Computed values

[r2SCAN+rVV10] C14H12IN3O6 [P-1]: average volume of carbon atoms by Bader partitioning = 9.5 Å^3, average volume of hydrogen atoms by Bader partitioning = 5.6 Å^3, average volume of oxygen atoms by Bader partitioning = 16.4 Å^3, average volume of nitrogen atoms by Bader partitioning = 9.7 Å^3, average volume of iodine atoms by Bader partitioning = 47.1 Å^3
[r2SCAN+rVV10] ZrNAt [Pmmn]: hole effective mass along the a axis = 0.16 mₑ, hole mass along the b-axis = 1.3 mₑ, effective mass of holes in the c direction = 1.6 mₑ
[r2SCAN+U] SrNpO3 [#74]: distance between the nearest neptunium and oxygen atoms = 2.24 Å, distance between the nearest strontium and oxygen atoms = 2.49 Å
[r2SCAN+rVV10] Ag2AuSnTe4 [#121]: ħω_p (intraband, unscreened) = 2.89 eV, smallest eigenvalue of the unscreened plasma frequency tensor = 2.82 eV, energy of the lowest-lying plasmon = 13.20 eV, opaque-surface solar absorptance α_sol = 67 %, daylight transmittance of a 10 nm film = 64 %, bandwidth of hyperbolic dispersion = 0.00 eV
[r2SCAN meta-GGA] Ca3Mg8Zn3 [Immm]: imaginary part of the interband dielectric function at 0.5 eV = 126, imaginary part of the interband dielectric function at 0.75 eV = 72, imaginary part of the interband dielectric function at 1 eV = 41, imaginary part of the interband dielectric function at 1.25 eV = 24, imaginary part of the interband dielectric function at 1.5 eV = 16, imaginary part of the interband dielectric function at 2 eV = 9.1
[r2SCAN meta-GGA] Y2Ni3AlSi4 [#115]: n(Si 3p) per atom summed over filled states = 3.0, centroid of the occupied Si 3p PDOS (E_F = 0) = -3.83 eV
[r2SCAN+rVV10] Rb3AlSe3 [#12]: effective mass of electrons = 0.31 mₑ
[r2SCAN meta-GGA] CaMgGa4 [#71]: minimum Ga–Ga interatomic distance = 2.61 Å, distance between the nearest magnesium and gallium atoms = 2.87 Å, distance between the nearest calcium and gallium atoms = 3.00 Å